Formula	Case	Theory	Remark	Quadrupole coupling C_Q of ⁷¹Ga [MHz]
InGaZnO4 (amorphous, low density, 5.53 g/cm³)	Ga atom (bonded to 4 O; 3.78 Å from the defect) at an O vacancy (charge 0; the missing O was bonded to 1 Ga and 2 Zn; nearest metals Ga at 1.4 Å, Zn at 1.8 Å, Ga at 2.9 Å, Zn at 3.1 Å and Ga at 3.8 Å)	LAK on r²SCAN geometries	such values missed their lab check; a learned potential made the glass	-18.7
amorphous indium gallium zinc oxide with an atomic ratio of In:Ga:Zn = 1:3:2	Ga atom (bonded to 4 O at 1.82 to 1.93 Å), pristine structure from quench run 5	LAK on r²SCAN geometries	such values missed their lab check; a learned potential made the glass	-19.9
amorphous Ga2O3 (a-Ga2O3)	Ga atom (bonded to 4 O; 3.42 Å from the defect) at an O vacancy (charge 0; the missing O was bonded to 3 Ga; nearest metals Ga at 1.4 Å, Ga at 1.6 Å, Ga at 2.1 Å, Ga at 3.0 Å and Ga at 3.4 Å)	LAK on r²SCAN geometries	such values missed their lab check; a learned potential made the glass	-13.4
amorphous In-Ga-Zn oxide (In:Ga:Zn = 1:2:1)	Ga atom (bonded to 4 O; 3.21 Å from the defect) at interstitial H (charge -1; as H on metal; nearest metals Ga at 1.6 Å, Zn at 2.1 Å, Ga at 2.7 Å, Ga at 3.1 Å and Ga at 3.2 Å)	HSE06 on r²SCAN geometries	such values missed their lab check; a learned potential made the glass; usually not the lowest form at this charge; includes a lasting rearrangement of the glass	-8.5